DFT results

r2SCAN+rVV10 run on OH-terminated amorphous HfO2 (6.7 OH nm⁻²), reaction O-H* + LaCp3 → O-La(C5H5)2* + CpH (LaCp3 = tris(cyclopentadienyl)lanthanum) at a full inhibitor layer of butanethiol (bound by BuSH + OH* → C4H9S* + H2O; 3.3 per nm²), less one molecule per cell,, 1.19 nm² supercell (remark: not checked against measurements; one patch of a glass that a learned potential made) finished: transition-state energy relative to the separated reactants = -0.68 eV, activation barrier relative to the adsorbed state = 0.79 eV, shift of the transition-state energy by the inhibitor, inhibited less uninhibited surface, each at its best site = 0.46 eV, ΔE_rxn (separated reactants → adsorbed products) = -1.00 eV, reaction energy from the separated reactants to the separated products = -0.16 eV
r2SCAN+rVV10 run on clean (100) surface of TiN, tricarbonyl(trimethylenemethane)ruthenium adsorbed on a full inhibitor layer of 1,3-dimethylimidazol-2-ylidene (bound by IMe → C5H7N2* + ½ H2; 3.4 per nm²), less one molecule per cell,, 1.78 nm² supercell finished: d_min(O_molecule–Ti_surface) = 2.56 Å, precursor Ru height above the top non-hydrogen atom of the undisturbed layer = 0.1 Å, net QTAIM (Bader) charge of the adsorbed species = -0.34 e
r2SCAN+rVV10 run on amorphous SiO2 with 4.1 OH per nm², reaction [C4H12NSi]* + Mo(MeCp)(CO)2(NO) → [C4H12NSi]Mo(MeCp)(CO)(NO)* + CO (Mo(MeCp)(CO)2(NO) = dicarbonyl(methylcyclopentadienyl)(nitrosyl)molybdenum) at a full inhibitor layer of bis(dimethylamino)dimethylsilane (bound by SiMe2(NMe2)2 + H* → SiC4H12N* + C2H7N; 2.1 per nm²), 1.45 nm² cell (remark: an unconfirmed saddle; one patch of a glass that a learned potential made; the slab has a lower form) finished: atoms-in-molecules (AIM) charge of the reacting N atom at the transition state = -1.45 e, atoms-in-molecules (AIM) charge of the reacting Mo atom at the transition state = 1.54 e, atoms-in-molecules (AIM) charge of the reacting C atom at the transition state = 0.99 e
r2SCAN+rVV10 run on bare W(110), bis(acetylacetonato)dioxomolybdenum adsorbed on a full inhibitor layer of (dimethylamino)trimethylsilane (bound by SiMe3(NMe2) → SiC5H14N* + ½ H2; 2.0 per nm²), less one molecule per cell,, 1.48 nm² cell finished: d_min(O_molecule–W_surface) = 2.03 Å, d_min(Mo_molecule–W_surface) = 2.63 Å, precursor Mo height above the top non-hydrogen atom of the undisturbed layer = -2.3 Å, net QTAIM (Bader) charge of the adsorbed species = -2.80 e